First-principles data

| compound | symmetry | case | method | remark | result |
|---|---|---|---|---|---|
| ordered AuBSe1.5S0.5 | #5 | - | r2SCAN meta-GGA | signs depend on the cell's orientation | nonlinear optical coefficient d16 -50.2 pm/V; nonlinear optical coefficient d22 -45.9 pm/V; nonlinear optical coefficient d14 15.1 pm/V; nonlinear optical coefficient d23 3.45 pm/V |
| MgIn2GeN4 | #121 | electrons | HSE06+SOC | - | Seebeck coefficient α for a doping density of 1e+18/cm³ at 900 K -414 uV/K; Seebeck coefficient α for a doping density of 1e+19/cm³ at 900 K -223 uV/K; Seebeck coefficient α for a doping density of 1e+20/cm³ at 900 K -80 uV/K |
| MgPSe2S | #12 | - | r2SCAN+rVV10 | - | nearest-neighbour bond length d(P–S) 2.04 angstrom; nearest-neighbour bond length d(P–Se) 2.19 angstrom; nearest-neighbour bond length d(Mg–S) 2.63 angstrom |
| Ba2YbSbO6 | Fm-3m | at 300 K | r2SCAN meta-GGA | - | frequency at which the normalised accumulated lattice thermal conductivity reaches 50% 80 1/cm; frequency at which the normalised accumulated lattice thermal conductivity reaches 90% 167 1/cm |
| CaPtGeO6 | #163 | - | r2SCAN meta-GGA | without LO-TO splitting | ω_max(Γ) 685 1/cm |
| Lu7YO12 | #24 | 600 K | r2SCAN meta-GGA | - | ω at 50% κph accumulation (100 nm grains) 59 1/cm; ω at 90% κph accumulation (100 nm grains) 127 1/cm |
| K3SbO3 | P213 | - | r2SCAN meta-GGA | - | vibrational Helmholtz free energy at 50 K 41 meV atom⁻¹; vibrational Helmholtz free energy at 100 K 37 meV atom⁻¹; vibrational Helmholtz free energy at 200 K 19 meV atom⁻¹; vibrational Helmholtz free energy at 298 K -10 meV atom⁻¹; vibrational Helmholtz free energy at 600 K -137 meV atom⁻¹; vibrational Helmholtz free energy at 1000 K -364 meV atom⁻¹ |
| Cu3AsSeS3 | #8 | - | HSE06+SOC | - | undoped electrical conductivity normalised by relaxation time τ (third principal axis, 300 K) 0.00062 ×10¹⁸ per Ω m s; undoped electrical conductivity normalised by relaxation time τ (third principal axis, 600 K) 0.092 ×10¹⁸ per Ω m s; undoped electrical conductivity normalised by relaxation time τ (third principal axis, 900 K) 0.64 ×10¹⁸ per Ω m s |